r²SCAN+rVV10 gives Mg/W-codoped HfO<sub>2</sub> in the antipolar Pbca phase, 6.25 cation% Mg and 6.25 cation% W (relaxed lattice parameters and positions (zero stress), one Hf<sub>28</sub>Mg<sub>2</sub>W<sub>2</sub>O<sub>64</sub> SQS, no configurational averaging) (remark: not checked against measurements) a shortest edge length of the pseudo-cubic unit cell of 4.972 Å, an intermediate-length cell edge in the pseudocubic setting of 5.036 Å and a largest pseudocubic lattice parameter of 5.200 Å.
r²SCAN gives the antipolar Pbca phase of HfO<sub>2</sub> with Sc substituted on 12.5% of the cation sites and 3.12% of the O sites vacant for charge compensation (lattice-matched to the polar phase's (001) plane under 0% biaxial strain, own minimum-energy orientation, cation disorder from a single Hf<sub>28</sub>Sc<sub>4</sub>O<sub>62</sub> SQS) (remark: not checked against measurements) a shortest edge length of the pseudo-cubic unit cell of 5.041 Å, an intermediate-length cell edge in the pseudocubic setting of 5.070 Å and a largest pseudocubic lattice parameter of 5.220 Å.
r²SCAN+rVV10 gives Pca2₁ Hf<sub>0.5</sub>Zr<sub>0.5</sub>O<sub>2</sub>:N (3.12% anion-site substitution, 1.56% of O sites vacant for charge compensation) (lattice-matched to the polar phase's (001) plane under -2% biaxial strain, own minimum-energy orientation, cation disorder from a single Hf<sub>16</sub>Zr<sub>16</sub>O<sub>61</sub>N<sub>2</sub> SQS) (remark: not checked against measurements) a shortest edge length of the pseudo-cubic unit cell of 4.941 Å, an intermediate-length cell edge in the pseudocubic setting of 5.143 Å and a largest pseudocubic lattice parameter of 5.272 Å.
DFT-LDA predicts that the antipolar Pbca phase of Hf<sub>0.5</sub>Zr<sub>0.5</sub>O<sub>2</sub> with Er substituted on 6.25% of the cation sites and 1.56% of the O sites vacant for charge compensation (lattice-matched to the polar phase's (001) plane under +2% biaxial strain, own minimum-energy orientation, cation disorder from a single Hf<sub>15</sub>Zr<sub>15</sub>Er<sub>2</sub>O<sub>63</sub> SQS) (remark: not checked against measurements) has a shortest edge length of the pseudo-cubic unit cell of 4.905 Å, an intermediate-length cell edge in the pseudocubic setting of 5.111 Å and a largest pseudocubic lattice parameter of 5.310 Å.
DFT-LDA predicts that Y-doped tetragonal (P42/nmc) HfO<sub>2</sub> with Y on 12.5% of cation sites and compensating vacancies on 3.12% of O sites (lattice-matched to the polar phase's (001) plane under +2% biaxial strain, own minimum-energy orientation, cation disorder from a single Hf<sub>28</sub>Y<sub>4</sub>O<sub>62</sub> SQS) (remark: not checked against measurements; the tetragonal cell is distorted, and is tetragonal only on average) has a shortest edge length of the pseudo-cubic unit cell of 5.028 Å, an intermediate-length cell edge in the pseudocubic setting of 5.117 Å and a largest pseudocubic lattice parameter of 5.291 Å.
r²SCAN gives antipolar orthorhombic (Pbca) ZrO2 with Sr on 3.12% of the cation sites and W on 3.12% of the cation sites (stress-free, one quasi-random Zr30SrWO64 cell) (remark: not checked against measurements) a shortest edge length of the pseudo-cubic unit cell of 5.058 Å, an intermediate-length cell edge in the pseudocubic setting of 5.111 Å and a largest pseudocubic lattice parameter of 5.275 Å.
r²SCAN+rVV10 gives Sc/V-codoped Hf<sub>0.5</sub>Zr<sub>0.5</sub>O<sub>2</sub> in the antipolar Pbca phase, 9.38 cation% Sc and 9.38 cation% V (relaxed lattice parameters and positions (zero stress), one Hf<sub>13</sub>Zr<sub>13</sub>Sc<sub>3</sub>V<sub>3</sub>O<sub>64</sub> SQS, no configurational averaging) (remark: not checked against measurements) a shortest edge length of the pseudo-cubic unit cell of 4.967 Å, an intermediate-length cell edge in the pseudocubic setting of 5.038 Å and a largest pseudocubic lattice parameter of 5.203 Å.
r²SCAN+rVV10 gives HfO<sub>2</sub>:La,P (3.12 and 3.12 cat%, respectively) in the monoclinic P21/c phase (relaxed lattice parameters and positions (zero stress), one Hf<sub>30</sub>LaPO<sub>64</sub> SQS, no configurational averaging) (remark: not checked against measurements) a shortest edge length of the pseudo-cubic unit cell of 5.127 Å, an intermediate-length cell edge in the pseudocubic setting of 5.150 Å and a largest pseudocubic lattice parameter of 5.360 Å.